Simulation summary

DFT-PBEsol predicts that Al4AsP3 (space group R3m) (-0.5% biaxial strain in the (0001) plane) has a strain energy per atom of 0.627 meV atom⁻¹ and an average of the two in-plane principal stresses (tension taken as positive) of -0.910 GPa. r2SCAN+D3(BJ) gives Al2Mg2SeTe4 (space group P-3m1) (-0.5% uniaxial strain along [1-100]) a strain energy per atom of 0.144 meV atom⁻¹ and a tension-positive uniaxial stress of -0.327 GPa. DFT-PBEsol predicts that B2GaInN4 (space group I-42m) (+1.6% uniaxial strain along [001], other dimensions held) has a strain energy per atom of 2.937 meV atom⁻¹ and a tension-positive uniaxial stress of 7.046 GPa. r2SCAN+D3(BJ) predicts that CaS2Sr (space group P4/mmm) (+3% biaxial strain in the (001) plane, other dimensions held) has a strain energy per atom of 19.17 meV atom⁻¹ and an average of the two in-plane principal stresses (tension taken as positive) of 3.850 GPa. DFT-PBEsol gives C3Ca3Se (space group P-6m2) (-2.25% uniaxial strain along [0001], other dimensions held) a strain energy per atom of 4.657 meV atom⁻¹ and a tension-positive uniaxial stress of -3.043 GPa. rev-vdW-DF2 gives GaInSSe (space group R3m) (-1% biaxial strain in the (0001) plane) a strain energy per atom of 1.717 meV atom⁻¹ and an average of the two in-plane principal stresses (tension taken as positive) of -0.957 GPa. CHGNet 0.3.0 (machine-learned potential) gives Pt2Te (space group P63/mmc) (+4.5% uniaxial strain along [1-100], other dimensions held) a strain energy per atom of 19.84 meV atom⁻¹ and a tension-positive uniaxial stress of 6.570 GPa. GAM gives Al4N3P (space group Cm) (+0.75% shear strain between [010] and [100]) a strain energy per atom of 0.202 meV atom⁻¹ and a σ_shear of 0.675 GPa. DFT-PBEsol predicts that O6SrTa2 (space group C2/m) (+3.6% shear strain between [100] and [010]) has a strain energy per atom of 2.713 meV atom⁻¹ and a σ_shear of 1.659 GPa. DFT-PBEsol gives α-Si3N4 (space group P31c) (+4.5% biaxial strain in the (11-20) plane, other dimensions held) (remark: doubtful: the cell isn't fully relaxed) a strain energy per atom of 68.09 meV atom⁻¹ and an average of the two in-plane principal stresses (tension taken as positive) of 21.10 GPa. DFT-r2SCAN predicts that Al3As3Ga2Sb2 (space group Imm2) (-1.5% biaxial strain in the (001) plane) has a strain energy per atom of 3.875 meV atom⁻¹ and an average of the two in-plane principal stresses (tension taken as positive) of -1.666 GPa. PET-OMat-S (machine-learned potential) predicts that CuLaO3 (space group R-3c) (+1.2% uniaxial strain along [0001]) has a strain energy per atom of 0.944 meV atom⁻¹ and a tension-positive uniaxial stress of 2.117 GPa.